Calculations on interstitial H next to interstitial N in monoclinic HfO2 (P21/c) (net spin 0 μB at charge +2 and 1 μB at charge +1, in a metastable form at charge +2) with HISS (remark: one charge is never the lowest (negative U)) yield a configuration coordinate displacement ΔQ for the +2/+1 transition of 7.09 amu^½ Å and a maximum ionic displacement between the +2 and +1 charge states of 1.36 Å.